DFT (PBEsol) predicts that CdZn<sub>3</sub>Te<sub>4</sub> in P-43m, #215 has a theoretical E<sub>g</sub> (direct) of 1.005 eV.

HSE06@PBE gives Na2Zn2O3 in P43212 (+2% biaxial strain in the (100) plane, other dimensions held) a theoretical E<sub>g</sub> (direct) of 2.877 eV.

PBE0@PBE gives MgZnTe<sub>2</sub> in P3m1, #156 a theoretical E<sub>g</sub> (direct) of 2.811 eV.

PBE0@PBE predicts that Mg<sub>2</sub>CdZnO<sub>4</sub> in P4mm, #99 (under uniaxial strain of +0.8% in the [110] direction) has a theoretical E<sub>g</sub> (direct) of 4.356 eV.

r2SCAN+rVV10 predicts that pyrite-type RuSe<sub>2</sub> has a theoretical E<sub>g</sub> (direct) of 0.773 eV.

HSE06@PBE gives Cd3Zn3S4Se2 in P3m1 a theoretical E<sub>g</sub> (direct) of 1.530 eV.

HSE06 hybrid DFT predicts that rhombohedral BiAlO3 in R3c has a theoretical E<sub>g</sub> (direct) of 4.076 eV.

HSE06 hybrid DFT predicts that SiGe<sub>5</sub>P<sub>8</sub> in Pm, #6 has a theoretical E<sub>g</sub> (direct) of 0.475 eV.